normal As-As bond close to the interface between Al$_2$O$_3$ and the As-terminated GaAs(001) surface, 1.5 Å into the GaAs from interface 2, the lower As-terminated (001) face of GaAs against Al2O3, at a site bonded to 1 Al + 1 As + 2 Ga by HSE06 hybrid DFT (remark: one site in one model; shallow levels aren't counted; a lower state of another sort isn't counted) → stable charge across the gap of GaAs 0.00 e